Simulation summary

Q: What does PBEsol on rescaled r2SCAN geometries give for a free-standing 0.23 nm thick (10-10) film of Ru (space group P63/mmc) (2 atomic layers, both faces Ru-terminated and cut 0.78 Å above the next layer) (remark: the relaxation wasn't fully converged)?
A: The maximum atomic magnetic moment is 0.80 μ_B and the net magnetic moment per 2-atom cell (sum of atomic moments) is 1.60 μ_B.

Q: What does ωB97M-V//ωB97X-D3(BJ) give for the gas-phase dissociative electron attachment e⁻ + Ti(NH2)(NMe2) → Ti(NH2) + NMe2⁻ (remark: not checked against measurements; a structure keeps a stray imaginary mode)?
A: The thermochemical threshold at 0 K is 3.00 eV.

Task: estimate the RPBE//rev-vdW-DF2 result for the reaction MoO2Br2* + H* → MoO2Br* + HBr* on Mo(111) (remark: probably too high; no saddle, and the path may rise further).
Answer: energy barrier of the proposed pathway from the isolated adsorbed reactants 2.20 eV

Q: What does PBEsol on r2SCAN+rVV10 geometries give for La in place of Hf at the 180° domain wall on (100) in polar orthorhombic (Pca21) Hf0.5Zr0.5O2 (with the tetragonal pattern reversed and the polar layers in register, cations ordered in planes that alternate along c, charge -1, defect at (0, 0, 0) of the non-polar parent's cell, one defect per 51 Å² of wall, wall moving with oxygen crossing the cation plane) (remark: not checked against measurements)?
A: The DW migration barrier, defect-free, same wall area is 0.116 eV.

Task: estimate the DD-PBE0 result for (N2)_i in amorphous In–Ga–Zn–O (In:Ga:Zn = 3:1:2) (at a site beside a void where it rests at charge 0 as an N2 molecule, with N bonded to In at 2.56 Å, and N bonded to no metal, Fermi level at the conduction band minimum, against N2 gas) (remark: a learned potential made the glass; not checked against measurements; without dispersion; one site in one model).
Answer: formation energy of the defect in the 0 charge state 1.47 eV

Task: estimate the LAK on r2SCAN geometries result for a Ga atom (bonded to 4 O; 3.94 Å from the defect) at an O vacancy holding one H (charge -1; as H on metal; the missing O was bonded to 2 In and 2 Zn; nearest metals Zn at 2.0 Å, Zn at 2.1 Å, In at 2.1 Å, In at 2.3 Å and In at 3.7 Å) in amorphous oxide with a metal composition of In:Ga:Zn = 5:1:6 (remark: such values missed their lab check; a learned potential made the glass; metals trap two of the electrons, and in HSE06 such forms are almost never as stable as charge +1; includes a lasting rearrangement of the glass).
Answer: ⁷¹Ga QCC (C_Q) 13.3 MHz

Task: estimate the B2GP-PLYP-D3(BJ)//ωB97X-D3(BJ) result for the reaction RuOF(g) + e⁻ → RuF⁺(g) + O⁻(g) + e⁻ (remark: not checked against measurements; a ground state's spin is unsure; spin-contaminated).
Answer: thermochemical threshold at 0 K 12.18 eV

Q: What does transition-state theory on rev-vdW-DF2//r2SCAN+rVV10 give for the reaction RuCp2 → C10H9Ru* + H* (by C-H scission, with the H going to the surface's N; RuCp2 = bis(cyclopentadienyl)ruthenium) at a full inhibitor layer of acetylacetone (enol) (bound by Hacac → C5H7O2* + ½ H2; 3.4 per nm²) on bare TiN(100) (1.78 nm² cell, gas at 10 Pa) (remark: not checked against measurements; from a constrained structure, not a true saddle; the final products' energy is unknown; with estimated vibrations)?
A: The base-10 logarithm of the per-site net rate in s⁻¹ at 150 °C, assuming no competing reactions is -60.7, the base-10 logarithm of the per-site net rate in s⁻¹ at 250 °C, assuming no competing reactions is -49.0 and the base-10 logarithm of the per-site net rate in s⁻¹ at 350 °C, assuming no competing reactions is -41.1.

Q: What does HSE06-D3(BJ)//r2SCAN+rVV10 give for the reaction N-H* + Hf(NEtMe)4 → N-Hf(NEtMe)3* + HNEtMe (Hf(NEtMe)4 = tetrakis(ethylmethylamido)hafnium) at a full inhibitor layer of acetic acid (bound by AcOH + NH2* → C2H3O2* + NH3; 4.3 per nm²) on a-Si3N4 slab terminated by NH2 (4.3 nm⁻²) and NH (4.3 nm⁻²) (1.16 nm² cell) (remark: not checked against measurements; crowded by its periodic images; its edge-sharing tetrahedra may be unusually reactive; one patch of a glass that a learned potential made; the slab has a lower form)?
A: The reaction barrier from the adsorbed state is 1.97 eV.

Q: What does PBEsol ΔSCF on r2SCAN+rVV10 geometries give for a C atom (bonded to H, 2 C and La; C-C 1.41 Å, C-La 2.85 Å; one of 6 alike) of gaseous tris(isopropylcyclopentadienyl)lanthanum (La(iPrCp)3) (isolated molecule) (remark: its lab check passed, but lacked some of these elements)?
A: The binding energy Eb of the carbon 1s level with respect to the vacuum level on a scale anchored to one measured peak is 289.29 eV and the C 1s binding energy shift relative to C bonded to 4 H in gas-phase CH4 is -1.55 eV.

Task: estimate the rev-vdW-DF2 result for *TiI4 + *SiI3 → *TiI3 + *SiI4 on Si-terminated C54-type TiSi2(111) (remark: this method missed its lab check; close to its periodic image, so may depend on the cell's size).
Answer: transition-state energy relative to the separately adsorbed reactants 0.80 eV

Q: What does B2GP-PLYP-D3(BJ)//ωB97X-D3(BJ) give for the gas-phase dissociative ionization e⁻ + ZnMe(CF3) → Zn(CF3)⁺ + CH3 + 2 e⁻ (remark: not checked against measurements)?
A: The thermochemical threshold at 0 K is 11.32 eV.

Q: What does rev-vdW-DF2//r2SCAN+rVV10 give for SiH2Cl2 on fluorinated wurtzite ZnO(10-10) with 11.9 F/nm² (coverage 0.75 per nm², intact) (remark: not checked against measurements; the surface is metastable, as it has a lower form; at best metastable, as a reacted form is lower in r2SCAN+rVV10)?
A: The energy of adsorption, negative when adsorption is favorable is -0.38 eV.

Q: What does PBE0-D3(BJ)/SMD//B3LYP-D4 with no outer waters give for the aqueous conversion of [Pb(NH3)2(OH)(H2O)]⁺ (distorted seesaw, singlet) to [Pb(NH3)2(OH)]⁺ (trigonal pyramidal, singlet) (balanced by liquid water) (remark: not checked against measurements)?
A: The standard-state Gibbs free energy change (25 °C) is -6.9 kJ mol⁻¹.

Task: estimate the r2SCAN+rVV10 result for the reaction Si3H8(g) + H* → SiH3* + Si2H6(g) (exchange with a surface group; the molecule's Si atom gives one of its own H atoms to the leaving group, and takes the surface's) at a surface Si atom on H-covered Si(001)-2×1, strained by +1.5% in its plane (2.44 nm² cell) (remark: the saddle covers only part of the step).
Answer: TS distance between the two Si atoms that become bonded 3.46 Å, TS bond distance Si-H, shorter of the two bonds formed in the reaction 1.58 Å, TS bond distance Si-H, longer of the two bonds formed in the reaction 2.09 Å, transition-state interatomic distance of the Si–Si bond broken in the reaction 3.02 Å, transition-state interatomic distance of the Si–H bond broken in the reaction, smaller of two values 1.53 Å and R(Si-H) in the transition-state geometry, longer of the two bonds broken 1.72 Å

Q: What does DFT (LDA) give for the SnS2/SnS2 bilayer in AbC CbA registry with the top layer rotated in plane by 180° (sites lettered from the bottom, anions in capitals) (remark: not checked against measurements)?
A: The relative stacking energy (AbC AcB set to zero) is 79.05 meV per unit cell and the spacing of the atomic planes bounding the van der Waals gap is 3.665 Å.

Q: What does r2SCAN-D4//ωB97X-D3(BJ) give for the gas-phase dissociation SiMe3(OtBu) → SiMe2(OtBu) + CH3 (remark: not checked against measurements)?
A: The bond strength (BDE, 0 K) is 3.62 eV.

Q: What does B2GP-PLYP-D3(BJ)//ωB97X-D3(BJ) give for gaseous YCl3(C2H4) (name: trichloro(ethylene)yttrium) (remark: not checked against measurements)?
A: The vertical ionization energy is 10.92 eV, the vertical electron affinity (VEA) is 0.83 eV, the AEA is 1.80 eV and the anion vertical detachment energy is 2.68 eV.

Q: What does r2SCAN+rVV10 give for a free-standing (101) film of 4 cation layers cut from polar orthorhombic (Pca21) ZrO2 (polar axis c, with 1 × (F⁻ added on the positive face and O replaced by F on the negative face) per 37 Å² cell) (remark: not checked against measurements)?
A: The average cation Bader charge in cation layer 1 (counted from the positive polar surface) is 2.64 e, the average cation Bader charge in cation layer 2 (counted from the positive polar surface) is 2.66 e, the average cation Bader charge in cation layer 3 (counted from the positive polar surface) is 2.68 e and the average cation Bader charge in cation layer 4 (counted from the positive polar surface) is 2.64 e.

Q: What does r2SCAN+rVV10//rev-vdW-DF2 give for Ta(NH3)F* → Ta(NH3)* + F* on the N-terminated ε-TaN(10-11) surface (remark: the same calculation in rev-vdW-DF2 missed its lab check)?
A: The transition-state energy relative to the adsorbed reactant is 1.02 eV.

Task: estimate the HSE06//r2SCAN+rVV10 result for the reaction N(surface) + 3/2 Cl2(g) → 3 Cl(surface) + 1/2 N2(g) on initially bare AlN(10-10), after replacing 2.2 N per nm² by 3 Cl each (0.93 nm² cell) (remark: not checked against measurements).
Answer: mean reaction energy between zero coverage and this coverage -6.45 eV

Q: What does LAK on r2SCAN geometries give for an O atom (bonded to 2 Ga and 2 Zn at 1.89 to 2.15 Å) in a-GaZnO (Ga:Zn = 2:1) (defect-free, quenched sample 2) (remark: such values missed their lab check; a learned potential made the glass)?
A: The NQCC C_Q for ¹⁷O is -2.96 MHz.

Q: What does RPBE//rev-vdW-DF2 give for the reaction MoF6* + H* → MoF5* + HF* on Si-terminated tetragonal MoSi2(112) precovered with 7.3 H per nm² (1.24 nm² cell) (remark: a lower path, on which other bonds change too, may exist; the clean surface's value is doubtful; it binds differently on the clean surface)?
A: The ΔΔE_TS (covered − clean, each vs. gas phase) is 1.08 eV.

Task: estimate the DFT-r2SCAN result for Cu at an interstitial site in zinc-blende CdS.
Answer: Q_Bader(Cu), q = +1 0.45 e